Calculated properties

compound & method & remark & Sc-F bond length to the leaving ligand in the reactant [angstrom] & summed Wiberg-Mayer bond order to the departing ligand & inverse compliance constant of the breaking bond [N/m] & Σq_Bader over the atoms of the leaving ligand, reactant state [e] & electronic dissociation energy to unrelaxed fragments [kJ mol⁻¹] \\
\hline
the gas-phase reaction ScF → Sc + F & PBE0-D3(BJ) & a ground state's spin is unsure & 1.798 & 0.94 & 389 & -0.74 & 598 \\